| crystal | space group | theory | result |
|---|---|---|---|
| RbCrI₃ | C2/c | r²SCAN+U+rVV10 | mean Bader charge (Rb) 0.85 e; mean Bader charge (Cr) 1.12 e; mean Bader charge (I) -0.66 e |
| TaMnP | Pnma | r2SCAN meta-GGA | field gradient Vzz (Ta) -6.86 ×10²¹ V/m²; field gradient's asymmetry (Ta) 0.03; quadrupole coupling size (Ta) 526 MHz; highest NQR line (Ta) 113 MHz; field gradient Vzz (Mn) 1.92 ×10²¹ V/m²; field gradient's asymmetry (Mn) 0.43 |
| C6H2Cl3NO2 | P-1 | r²SCAN+rVV10 | hole mass (along b) 2.0 m_e; hole mass (at 7° from a) 12 m_e |
| La2Zr2O5Se2 | I4/mmm | r2SCAN meta-GGA | hole mass (in the ab plane) 0.47 m_e |
| Ag₂HgCl₂F₂ | C2/m | r2SCAN meta-GGA | mean electron effective mass 0.37 electron masses |
| Ni₉Sn₂Ge | P4/mmm | r2SCAN meta-GGA | log moment slope with log volume 3.03; hydrostatic bulk modulus 194 GPa |
| Rb₂MgCdCl₆ | R-3m | r²SCAN+rVV10 | mean Bader charge (Rb) 0.89 e; mean Bader charge (Mg) 1.74 e; mean Bader charge (Cd) 1.22 e; mean Bader charge (Cl) -0.79 e |
| ZrPt9Ga2 | P4/mmm | r2SCAN meta-GGA | shear modulus 80.3 GPa; Young's modulus 216 GPa; Poisson ratio 0.35; density 17.9 g/cm³; hydrostatic bulk modulus 237 GPa; universal anisotropy index 0.21 |